Simulation summary

reaction of adsorbed MoO(OH) with adsorbed H to form adsorbed MoO and adsorbed H2O on the Si-terminated (112) surface of MoSi2 in the tetragonal structure
functional: rev-vdW-DF2
remark: this method puts whole depositions too far uphill
reaction energy (each species adsorbed separately): 1.13 eV

the reaction SiI2CH3* → CH3* + SiI2* on Cu(111)
functional: r2SCAN+rVV10//rev-vdW-DF2
remark: not checked against measurements
reaction energy (each species adsorbed separately): -0.12 eV